{"compound": "P at the Σ9 (114)[1-10] symmetric tilt grain boundary in bcc W", "system": "interstitial, 4.69 solute atoms per nm²", "method": "DFT-r2SCAN", "remark": "the solute changed the boundary's structure", "minimum P-W internuclear distance [Å]": 2.35, "phosphorus solute charge by Bader partitioning [e]": -1.17, "expansion normal to the boundary relative to the clean boundary [Å]": 0.43}